At the r²SCAN+rVV10 level, the reaction PH2(tBu) → PH(tBu)* + H* (PH2(tBu) = (tert-butyl)phosphine) on Si0.5Ge0.5(100)-(2×1), with one Cl on each dimer atom (1.22 nm² cell) (remark: one random arrangement of the alloy) shows a P–Si separation at the saddle point for the bond that forms of 2.28 Å, a H–Ge separation at the saddle point for the bond that forms of 1.79 Å, a d_TS(P–H) of the bond cleaved in the reaction of 1.61 Å and a lower bound on the imaginary frequency of the transition state of 455 cm-1.